Simulation summary

Q: What does PET-OMAD-S (machine-learned potential) give for CdHg4SnSr2 in R-3m?
A: The lowest optical phonon at the zone centre (negative if imaginary) is 28.18 cm⁻¹.

Task: estimate the r2SCANh result for ordered Ga0.5Al0.5N in P3m1.
Answer: calculated smallest direct gap 3.813 eV

Task: estimate the DFT (PBEsol) result for Co2PI in R-3m (on the lattice of Fe2PI).
Answer: density of states within about 0.2 eV of the Fermi level 0.712 states/eV per atom and mean Fermi velocity 2.479 10⁵ m/s

Q: What does DFT (PBEsol) give for AlGa5P6 in C222 (-1.2% biaxial strain in the (001) plane) (remark: without LO-TO splitting)?
A: The highest zone-center phonon frequency is 448 cm⁻¹.